Computed values

r2SCAN run on NaCuSe₂ in Pnnm, no. 58 finished: mass density = 4.51 g/cm3, energy relative to the most stable decomposition products = 13 meV atom⁻¹, cohesive energy per atom = 3.11 eV per atom
r2SCAN run on (101̄2)-oriented TaV₂C surface in P6₃/mmc, no. 194 finished: E_vac − EF = 4.30 eV
r2SCAN+U+rVV10 run on Sr2MnCl6 in P21/c finished: formation energy per atom = -2.45 eV per atom
r2SCAN run on Ca₂Rh₁₂Si₇ in P6̄, no. 174 finished: mass density = 8.14 g/cm3, energy relative to the most stable decomposition products = -19 meV atom⁻¹, cohesive energy per atom = 5.79 eV per atom, Fermi-level density of states = 0.46 per eV per atom
r2SCAN run on Gd₃Al in Pm3̄m, no. 221 finished: maximum on-site magnetic moment = 7.51 Bohr magnetons, Js = 2.43 T, absolute spin polarisation at the Fermi level = 33 %, energy gain of the FM state over the most stable alternative spin configuration = 25 meV per magnetic atom
HSE06+MBD-FI (on r2SCAN+D3's structures) run on Ga₄Se₃S in P6̄m2, no. 187, scheme: MBD-FI, parts: layers finished: exfoliation energy at the HSE06+MBD-FI level = 12.4 meV Å⁻²
r2SCAN run on CaLa₂Bi₂ in I4/mmm, no. 139 finished: formation energy per atom = -1.05 eV per atom
r2SCAN run on BaRhIn₆ in P4/mmm, no. 123 finished: mass density = 7.37 g/cm3, energy relative to the most stable decomposition products = 33 meV atom⁻¹, cohesive energy per atom = 3.19 eV per atom, Fermi-level density of states = 0.37 per eV per atom
r2SCAN+rVV10 run on BaSrIr in P2₁/m, no. 11 (remark: the magnetic order is undecided) finished: maximum on-site magnetic moment = 0.08 Bohr magnetons, Js = 0.03 T, absolute spin polarisation at the Fermi level = 22 %
r2SCAN+rVV10 run on Zr₃Cu₄Ge₆ in I4/mmm, no. 139 finished: formation energy per atom = -0.48 eV per atom
r2SCAN run on (103)-oriented La₂Cu₅Ga₃ surface in P4mm, no. 99 finished: surface energy = 1.07 J m⁻²
r2SCAN+U run on NiSeO₄ in Cmcm, no. 63, neutral Ni vacancy finished: total magnetic moment difference (cell with one vacancy minus perfect cell) = 0.25 Bohr magnetons